Simulation summary

[r²SCAN+D3(BJ)] YLuCl₂Br₄ (space group C2, #5): energy of formation = -2.43 eV/atom
[r2SCAN] La2NiGa4Ge2 (space group I4/mmm): energy of formation = -0.62 eV/atom
[HSE06] Ni5PbAs (space group P4/mmm): energy of formation = -0.10 eV/atom
[PBEsol] Mn₅B₆ (space group Cmmm, #65), FM: energy of formation = -0.49 eV/atom
[HSE06+D3(BJ)] Pt₅SSe₈Te (space group P3m1, #156) (remark: doubtful: it includes the strain energy of another functional's geometry): energy of formation = -0.44 eV/atom
[PET-OMAD-S (machine-learned potential)] CdBe4S2Se3 (space group Imm2): energy of formation = -0.81 eV/atom
[PBEsol] MoCr₃ (space group Cmcm, #63): energy of formation = 0.07 eV/atom
[PBEsol] YMn2SnSi (space group I4mm) (remark: not the ground state): energy of formation = -0.41 eV/atom
[PBEsol] Co4SiGe (space group Pmn21): energy of formation = -0.37 eV/atom
[PET-OMat-S (machine-learned potential)] LaAu₄Cd₃ (space group P4/mmm, #123): energy of formation = -0.32 eV/atom
[PET-MAD-S 1.6 (machine-learned potential)] LuZr₄In (space group Cmmm, #65): energy of formation = -0.18 eV/atom
[PBEsol] GaAlBi₂ (space group Ama2, #40): energy of formation = 0.09 eV/atom
[r2SCAN] FePt₄Zn (space group P4/mmm, #123): energy of formation = -0.37 eV/atom
[SCAN+rVV10] PuAu₅ (space group P6/mmm, #191): energy of formation = -0.33 eV/atom
[HSE06] LaCoAs (space group I4₁md, #109) (remark: doubtful: a missing or small moment may come from starting with too little spin, or none): energy of formation = -0.75 eV/atom
[PET-OMat-S (machine-learned potential)] MnFe₅Co₂ (space group I4/mmm, #139): energy of formation = 0.01 eV/atom
[r2SCAN] Hg2Zn3Se5 (space group R3m): energy of formation = -0.57 eV/atom
[SCAN] BaIr (space group R-3m, #166) (remark: doubtful: it includes the strain energy of another functional's geometry): energy of formation = -0.34 eV/atom
[r2SCAN] LaNbCo₄ (space group F-43m, #216): energy of formation = 0.29 eV/atom
[PBEsol] Rb₂TeCl₄Br₂ (space group I4/mmm, #139): energy of formation = -1.30 eV/atom
[r²SCAN+SOC] La₅Si₄ (space group C2/m, #12) (remark: doubtful: it includes the strain energy of another functional's geometry): energy of formation = -0.73 eV/atom
[HSE06] CoPtNi₂ (space group I-4m2, #119) (remark: doubtful: it includes the strain energy of another functional's geometry): energy of formation = -0.28 eV/atom
[MACE-MPA-0 (machine-learned potential)] Ba₂IrZnSe₆ (space group Fm-3m, #225): energy of formation = -0.80 eV/atom
[rVV10] Ti₃Cu₂In₃ (space group P-62m, #189): energy of formation = -0.10 eV/atom